According to r²SCAN+rVV10, a single Cl adatom on a WSe2 monolayer has a minimum adatom–Se distance in the ground-state adsorption geometry of 2.56 Å, a height above the topmost atom of the clean surface at the most stable adsorption site of 2.48 Å, a QTAIM (Bader) charge at the minimum-energy site of -0.40 e and a magnitude of the Hirshfeld atomic spin population N↑ − N↓ of the adatom at the minimum-energy site of 0.47 Bohr magnetons.